Simulation summary

* amorphous Al2SiO5, one Kr atom, at one cell's bottleneck, in a ring of 3 Al, 4 Si and 7 O atoms, centred 0.95 Å from the nearest atom of the undisturbed glass, closest contact Kr to Al 2.56 Å: r2SCAN on r2SCAN+rVV10 geometries (remark: not checked against measurements; a learned potential made the glass; bonds of the glass change) barrier to permeation (highest point of the easiest path through the glass, relative to the free gas) 3.63 eV, barrier to diffusion (highest point of the easiest path through the glass, relative to the lowest site) 3.53 eV
* Ir(111) (clean), band of the antisymmetric deformation of CH3 bonded to Pt (6 modes per cell) at the reacting site after the step Pt(MeCp)Me3 → C9H15Pt* + H* (Pt(MeCp)Me3 dissociates at a C-H bond of the ring's methyl), slab model with a cell area of 1.0 nm²: r2SCAN+rVV10 (remark: not checked against measurements; the product may have lower forms) infrared intensity (per cell, field normal to the surface) 6.6 km/mol
* gaseous Ir(CO)(PMe3), name: carbonyl(trimethylphosphine)iridium: CCSD(T)//ωB97X-D3(BJ) (remark: not checked against measurements; includes a large, rough spin-orbit shift) adiabatic ionization energy 6.71 eV, vertical electron affinity 0.66 eV, adiabatic electron affinity 1.07 eV
* Pd2Si in P-62m, one B atom captured by the Si monovacancy, the lowest of the inequivalent Si sites, B coordinated by 9 Pd, vacancy formation included, B referenced to α-rhombohedral B, removed Si to the pure element: RPBE on rescaled r2SCAN geometries (remark: not checked against measurements) solution energy (without zero-point energy) 1.74 eV
* an extra Ag atom in phosphosilicate glass with one P to eight Si, charge +2, Fermi level at mid-gap, mean over cells' lowest sites: DD-PBE0 on r2SCAN geometries (remark: not checked against measurements; the glass is a bond-switching model; this method may prefer other sites) solution energy (against a free Ag atom) 2.10 eV
* CoCl2(10-14) slab with one more CoCl2 unit, ligand transfer Cl* + Hhfac → hfac* + HCl, which hands hfac to the added Co atom (originally bonded to 4 Cl), in-plane supercell area: 1.49 nm2: transition-state theory on r2SCAN+rVV10 (remark: this method missed its lab check on barriers; a higher saddle may lie on the way) log10 of the rate of crossing the barrier in s⁻¹ (from the gas at 1 Torr, per free site, 350 °C) 4.1, log10 of the rate constant of crossing the barrier in s⁻¹ (from the adsorbed state, 150 °C) 6.9, log10 of the rate constant of crossing the barrier in s⁻¹ (from the adsorbed state, 250 °C) 8.1, log10 of the rate constant of crossing the barrier in s⁻¹ (from the adsorbed state, 350 °C) 8.8
* hydrolysis of Si-O in Si(OH)2F-OH by water with H3PO4 assisting, in aqueous solution, 1 M etchant, 3 more waters treated explicitly, associative channel: LC-ωPBE-D3(BJ)/SMD//B3LYP-D4 (remark: this method missed its lab check) Gibbs energy of the reactant complex relative to the separated reactants (25 °C) 16.8 kJ/mol, Gibbs energy of the first transition state relative to the separated reactants (Si-O forms, 25 °C) 36.8 kJ/mol, Gibbs energy of the first intermediate relative to the separated reactants (adduct, 25 °C) 31.5 kJ/mol, Gibbs energy of the second intermediate relative to the separated reactants (adduct, 25 °C) 46.6 kJ/mol, Gibbs energy of the third transition state relative to the separated reactants (H transfer, 25 °C) 51.2 kJ/mol, Gibbs energy of the third intermediate relative to the separated reactants (adduct, 25 °C) 34.3 kJ/mol
* substitutional Al on an In site with added F near the amorphous HfO2/amorphous In2O3 interface, in the amorphous In2O3, 0.3 Å away from interface 1: DFT (r2SCAN) (remark: one site in one model; its depth differs with its charge; not checked against measurements) binding energy (positive if bound) relative to interstitial F 5.8 Å into the amorphous In2O3 (Fermi level at the VBM of amorphous In2O3) -0.01 eV
* theta-Al2O3, Si_{Al}–V_{O} center, charge 0, spin 1/2, on the Al site with 4 O at a mean 1.77 Å and the O site with 3 Al at a mean 1.79 Å, about C1 symmetry, nucleus: Al with 3 O at 1.81 to 1.87 Å and 1 Si at 2.45 Å, 2.99 Å from the atom with the most spin: r2SCAN on HSE06 geometries quadrupole coupling eQVzz/h of ²⁷Al -7.23 MHz, net spin on the atom (in its Voronoi cell) 0.226 electrons
* the gas-phase reaction CoCp2 + Si(NH2)4 → Co(NH2)Cp + Si(NH2)3(cyclo[CHCHCHCHCH]), second reactant: a molecular model of an amino group; surface modeled: silicon nitride: transition-state theory with Eckart tunneling on r2SCAN-D4//ωB97X-D3(BJ) (remark: not checked against measurements; another of the model's groups binds in the highest saddle, which may lie too low; needs a change of spin, so may be far slower; a path in another spin may be far faster) log10 of the rate constant in cm³ molecule⁻¹ s⁻¹ (100 °C, quartet path, high-pressure limit) -37.7, log10 of the rate constant in cm³ molecule⁻¹ s⁻¹ (200 °C, quartet path, high-pressure limit) -32.9, log10 of the rate constant in cm³ molecule⁻¹ s⁻¹ (300 °C, quartet path, high-pressure limit) -29.8, log10 of the rate constant in cm³ molecule⁻¹ s⁻¹ (400 °C, quartet path, high-pressure limit) -27.6
* reaction 2/3 ScSi(s) + SiH2I2(g) → 2/3 ScI3(s) + 5/3 Si(s) + H2(g): optB88-vdW//rev-vdW-DF2 (remark: not checked against measurements) electronic reaction energy -2.22 eV, reaction free energy with each gas at 1 bar (200 °C) -1.92 eV, reaction free energy with each gas at 1 bar (300 °C) -1.86 eV, reaction free energy with each gas at 1 bar (400 °C) -1.81 eV
* bixbyite In2O3 in Ia-3, Mg_{In}–Mg_{In} center, charge -1, spin 1/2, on the In site with 6 O at a mean 2.18 Å and the In site with 6 O at a mean 2.19 Å, about C1 symmetry, nucleus: O with 2 Mg at 2.10 to 2.26 Å and 1 In at 2.27 Å, with the most spin: r2SCAN on HSE06 geometries (remark: this charge is never the stable one) quadrupole coupling eQVzz/h of ¹⁷O -13.2 MHz, net spin on the atom (in its Voronoi cell) 0.733 electrons